Tl₃OsF₈ (thallium osmium fluoride) (P6₃mc) was studied in r2SCAN shifted to the HSE06 gap, where its ordinary index no at 589 nm (E ⊥ c) equals 1.78 and its index of refraction for c-polarized light (589 nm) equals 1.88. Within r2SCAN+U shifted to the HSE06 gap, FeSnWO6 (C2/c) is found to have an index of refraction for c-polarized light (589 nm) of 2.46, a RI (589 nm, ⊥ bc plane) of 2.47 and a refractive index nb at 589 nm of 2.89. K2YGaCl6 (R3) was studied in r2SCAN+rVV10 shifted to the HSE06 gap, where its ordinary index no at 589 nm (E ⊥ c) equals 1.78 and its index of refraction for c-polarized light (589 nm) equals 1.76. Within r2SCAN+rVV10 shifted to the HSE06 gap, RbK₂PbCl₅ (rubidium potassium lead chloride) (Immm) is found to have a refractive index at 589 nm for light polarized along a of 1.80, a refractive index nb at 589 nm of 1.70 and an index of refraction for c-polarized light (589 nm) of 1.73. Within r2SCAN+U shifted to the HSE06 gap, V₄O₃F₉ (C2) is found to have a refractive index at 589 nm at 9° to the c axis of 1.45, a refractive index nb at 589 nm of 2.15 and a RI at 589 nm (almost normal to the bc plane) of 2.23. Dion–Jacobson layered perovskite RbNaCa₂Nb₄O₁₃ was studied in r2SCAN shifted to the HSE06 gap, where its ordinary index no at 589 nm (E ⊥ c) equals 2.10 and its index of refraction for c-polarized light (589 nm) equals 2.14. Ag₄PbCl₆ (silver lead chloride) (Cm) was studied in r2SCAN+rVV10 shifted to the HSE06 gap, where its refractive index nb at 589 nm equals 2.13, its n(589 nm) nearly ⊥ ab equals 2.17 and its refractive index at 589 nm for light polarized at 4° to a equals 2.21. Within r2SCAN+rVV10 shifted to the HSE06 gap, C4H2F2N2O3 (P212121) is found to have a refractive index at 589 nm for light polarized along a of 1.63, a refractive index nb at 589 nm of 1.76 and an index of refraction for c-polarized light (589 nm) of 1.58. Within r2SCAN+rVV10 shifted to the HSE06 gap, K2CeScSe4 (P2/m) is found to have a refractive index at 589 nm normal to the ab plane of 2.13, a refractive index nb at 589 nm of 2.29 and a refractive index at 589 nm for light polarized along a of 2.29. YMnInSe₃ (yttrium manganese indium selenide) (Cmcm) was studied in r2SCAN+rVV10 shifted to the HSE06 gap, where its refractive index at 589 nm for light polarized along a equals 3.29, its refractive index nb at 589 nm equals 3.25 and its index of refraction for c-polarized light (589 nm) equals 3.31. Within r2SCAN+rVV10 shifted to the HSE06 gap, Sn₂SiS₄ (P2₁/c) is found to have a refractive index nb at 589 nm of 2.94, a refractive index at 589 nm for light polarized at 8° to a of 2.95 and a n(589 nm) nearly ⊥ ab of 3.11. CdGe₂O₅ (P-1) was studied in r2SCAN shifted to the HSE06 gap, where its refractive index at 589 nm for light polarized at 53° to b equals 1.90, its refractive index at 589 nm at 43° to the c axis equals 1.93 and its refractive index at 589 nm for light polarized at 40° to a equals 1.95. Within r2SCAN+rVV10 shifted to the HSE06 gap, Ba₃TeS₂ (Immm) is found to have a refractive index at 589 nm for light polarized along a of 2.35, a refractive index nb at 589 nm of 2.33 and an index of refraction for c-polarized light (589 nm) of 2.35. C16H16N2O (P-1) was studied in r2SCAN+rVV10 shifted to the HSE06 gap, where its refractive index at 589 nm for light polarized at 32° to a equals 1.75, its refractive index at 589 nm for light polarized at 60° to a equals 1.85 and its refractive index at 589 nm at 19° to the c axis equals 2.30. Within r2SCAN shifted to the HSE06 gap, Ba₄MgTa₁₀O₃₀ (barium magnesium tantalum oxide) (Imm2) is found to have a refractive index at 589 nm for light polarized along a of 2.19, a refractive index nb at 589 nm of 2.13 and an index of refraction for c-polarized light (589 nm) of 2.15. Within r2SCAN+rVV10 shifted to the HSE06 gap, Ag₂BiInS₄ (silver bismuth indium sulfide) (Pmn2₁) is found to have a refractive index at 589 nm for light polarized along a of 3.38, a refractive index nb at 589 nm of 2.75 and an index of refraction for c-polarized light (589 nm) of 2.91. C17H16BrNO3S (P-1) was studied in r2SCAN+rVV10 shifted to the HSE06 gap, where its refractive index at 589 nm for light polarized at 26° to a equals 1.73, its refractive index at 589 nm at 38° to the c axis equals 1.84 and its refractive index at 589 nm for light polarized at 43° to b equals 1.89. LaCrF6 (R-3m) was studied in r2SCAN+U shifted to the HSE06 gap, where its ordinary index no at 589 nm (E ⊥ c) equals 1.62 and its index of refraction for c-polarized light (589 nm) equals 1.66. lithium thioantimonate (Pmn2₁) was studied in r2SCAN shifted to the HSE06 gap, where its refractive index at 589 nm for light polarized along a equals 2.17, its refractive index nb at 589 nm equals 2.19 and its index of refraction for c-polarized light (589 nm) equals 2.20. MgOsO₄ (magnesium osmium oxide) (Cmmm) was studied in r2SCAN shifted to the HSE06 gap, where its refractive index at 589 nm for light polarized along a equals 2.75, its refractive index nb at 589 nm equals 2.03 and its index of refraction for c-polarized light (589 nm) equals 2.64. Within r2SCAN+rVV10 shifted to the HSE06 gap, C8H9NO6 (P-1) is found to have a refractive index at 589 nm for light polarized at 56° to a of 1.52, a refractive index at 589 nm for light polarized at 29° to b of 1.78 and a refractive index at 589 nm at 25° to the c axis of 1.89. Within r2SCAN+rVV10 shifted to the HSE06 gap, C₁₄H₁₂F₂MgO₆ (P2₁/c) is found to have a refractive index at 589 nm at 19° to the c axis of 1.48, a refractive index nb at 589 nm of 1.81 and a refractive index at 589 nm for light polarized at 30° to a of 1.91. K₃AmF₈ (potassium americium fluoride) (I4/mmm) was studied in r2SCAN shifted to the HSE06 gap, where its ordinary index no at 589 nm (E ⊥ c) equals 1.62 and its index of refraction for c-polarized light (589 nm) equals 1.65. Within r2SCAN shifted to the HSE06 gap, Ga2GeS4 (Cccm) is found to have a refractive index at 589 nm for light polarized along a of 3.05, a refractive index nb at 589 nm of 3.20 and an index of refraction for c-polarized light (589 nm) of 3.16.